Simulation summary

We ran r2SCAN meta-GGA on indium(III) fluoride (InF3) in #167 and found that its bulk modulus is 20 GPa.
When Na3ScCl6 in #14 is calculated with HSE06 hybrid DFT, the calculated band gap is 5.63 eV.
When Rh2FeSn in #139 is calculated with OFR2, the calculated band gap is 0.00 eV.
When Li2HfSe3 in #12 is calculated with r2SCAN+rVV10, the net moment is 0.00 μB/atom.